Simulation summary

Q: What does r2SCAN give for neutral Co on the Au site in Sr2CoAuN [P4/mmm, No. 123] (30-atom supercell, elemental reference states) (remark: doubtful: the cells may be in different spin or electronic states, so their differences needn't come from the stated change)?
A: The defect formation energy is 2.33 eV.

Q: What does PBEsol give for a substitutional Eu impurity at the Ca site (next to 5 Ca, 8 Mg and 1 Sc) in Ca3Mg4Sc [P4/mmm, No. 123] (1/12 substitution)?
A: The DOS near EF (about ±0.4 eV) is 1.064 states/eV per atom, the spin polarisation near the Fermi level is 13.47 %, the total spin moment ms of the cell is 6.971 μB and the maximum spin magnetic moment on a single atom is 6.948 μB.

Task: estimate the r2SCAN result for the (110) surface of Ra2LuMoO6 [Fm-3m] (8.9 Å film).
Answer: DOS near EF (about ±0.2 eV) 0.500 states/eV per atom

Q: What does AM05 give for a substitutional Bi impurity at the Sb site in Sr4SbTe3 [Pm-3m, No. 221] (1/4 substitution) (remark: doubtful: it includes the strain energy of another functional's geometry)?
A: The energy of substitution is 0.20 eV.

Task: estimate the r2SCAN result for CaMgTl2Al [F222, No. 22].
Answer: unit cell dimension a 6.341 Å, b 6.348 Å, c lattice constant 12.65 Å, ρ 6.525 g cm⁻³, ⟨dNN⟩ 2.958 Å and mean interatomic distance between magnesium and its 8 nearest neighbouring atoms 2.999 Å

Q: What does r2SCAN give for a neutral Ta-site vacancy (site 1 of 2) in Ta2NbWSi8 [P2/m, No. 10] (24 atoms/cell)?
A: The average outward displacement of the defect's nearest neighbors is -0.023 Å and the displacement d_max of the most displaced host atom is 0.076 Å.

Q: What does r²SCAN+rVV10 give for a substitutional Se impurity at the Cl site (1-fold site) in PtTeCl2 [P21/m, No. 11] (1/16 substitution)?
A: The unit cell dimension a is 7.741 Å, the b is 3.720 Å, the c lattice constant is 7.588 Å, the average distance from the dopant site to its nearest neighbor is 2.559 Å and the volume change per atom is 0.388 %.

Task: estimate the r2SCAN result for a substitutional Zn impurity at the As site in LaPtAs [P63/mmc, No. 194] (1/12 substitution).
Answer: energy of substitution 1.87 eV

Task: estimate the r²SCAN+rVV10 result for Pt2Ni2Cu5Al [C2].
Answer: DOS near EF (about ±0.2 eV) 0.518 states/eV per atom

Q: What does HSE06 give for a substitutional Pd impurity at the Ni site in SrNiCu2Ga4 [R-3m, No. 166] (1/4 substitution)?
A: The DOS near EF (about ±0.4 eV) is 0.281 states/eV per atom.

Q: What does PBEsol give for a (100)-oriented Cs2NiBr5 surface [I4mm, No. 107] (thickness t = 7.5 Å)?
A: The maximum spin magnetic moment on a single atom is 0.638 μB.

Task: estimate the BEEF-vdW result for a (100)-oriented Ag7Cu2 surface [C2/m, No. 12] (thickness t = 8.6 Å) (remark: doubtful: it includes the strain energy of another functional's geometry).
Answer: surface energy γ 1.00 J/m²